Calculated properties

crystal; symmetry; system; method; remark; defect formation energy [eV]
Sc10Ge3As3; P-62m; neutral antisite germanium on the arsenic sublattice, 32-atom cell, μi = μi(pure element); PBEsol; -; 0.74
RuCoAl2; Pmm2; neutral Al vacancy (next to 6 Al, 2 Co and 6 Ru), 24-atom cell, from the pure elements; MS-PBEl; doubtful: it includes the strain energy of another functional's geometry; 4.69
Cs2TcF6; P-3m1; neutral fluorine vacancy, 27-atom cell, μi = μi(pure element); PBEsol; -; 4.69
Hf2ZrTiS8; P3m1; neutral sulfur vacancy (site 6 of 8), 36-atom cell, μi = μi(pure element); HSE06+D3(BJ); doubtful: it includes the strain energy of another functional's geometry; 2.09
Ta3WS7Se; Cm; neutral sulfur interstitial, 36-atom cell, μi = μi(pure element); rVV10; -; 1.63
Zn7S6Se; R3m; neutral sulfur vacancy (site 4 of 6), 42-atom cell, μi = μi(pure element); r2SCAN; -; 4.14
WPd6Zn; P4/mmm; neutral Zn vacancy, 32-atom cell, from the pure elements; PBEsol; -; 2.33
Ti2CrCN2; I4mm; neutral nitrogen vacancy (next to 1 Cr and 5 Ti), 30-atom cell, μi = μi(pure element); HSE06; "not the ground state; doubtful: it includes the strain energy of another functional's geometry"; 2.66
Al4As3Sb; I212121; neutral interstitial hydrogen, 32-atom cell, μi = μi(pure element); r2SCAN; doubtful; 2.01
YbPt2B; P6222; neutral ytterbium vacancy, 36-atom cell, μi = μi(pure element); SevenNet-0 (machine-learned potential); -; 3.35
In3Te; R-3m; neutral interstitial carbon, 28-atom cell, μi = μi(pure element); LDA; doubtful: it includes the strain energy of another functional's geometry; 2.92
Zr2MoSi6; C222; neutral silicon vacancy (next to 3 Mo, 5 Si and 2 Zr), 36-atom cell, μi = μi(pure element); HSE06; doubtful: it includes the strain energy of another functional's geometry; 2.56
Sc2CrSbO8; Cmmm; neutral interstitial lithium, 24-atom cell, μi = μi(pure element); r2SCAN; -; -3.31
Hf2TiPt9; P4/mmm; neutral hafnium vacancy, 48-atom cell, μi = μi(pure element); PET-OMat-S (machine-learned potential); -; 3.59
Nb2Rh9Zn; P4/mmm; neutral Rh vacancy (site 1 of 4), 48-atom cell, from the pure elements; r2SCAN+SOC; doubtful: it includes the strain energy of another functional's geometry; 2.08
Nb3Se2; -; neutral selenium vacancy in a sheet, supercell size: 45 atoms, chemical potential limit: Nb-rich; r2SCAN; -; 0.87